DFT results

With HSE06, we obtain for NO$_3$MoF$_5$ [Cm] a theoretical E$_g$ of 5.3 eV.
With DD-r2SCANH with spin-orbit coupling, we obtain for CaZrAs$_2$O$_8$ [I-4m2] a theoretical E$_g$ of 7.2 eV.
Calculations on Be$_2$MgS$_3$ [Cmc2$_1$] with HSEsol yield a theoretical E$_g$ of 4.9 eV.
With r2SCAN+rVV10, we obtain for K2PrSbS4 [P21] (remark: 4f levels left out) a theoretical E$_g$ of 1.4 eV.
Calculations on RhBO$_3$ [P6$_3$22] with HSE06 yield a theoretical E$_g$ of 3.0 eV.
With G0W0 with spin-orbit coupling, we obtain for Sr4Be2GeSi3O14 [Cm] a theoretical E$_g$ of 7.7 eV.
Calculations on Re$_6$Ba$_4$O$_{19}$ [I23] with HSE06 yield a theoretical E$_g$ of 0.0 eV.
With r2SCAN+rVV10, we obtain for Na$_3$PSe$_4$ (sodium tetraselenophosphate) [P-42$_1$c] a theoretical E$_g$ of 1.4 eV.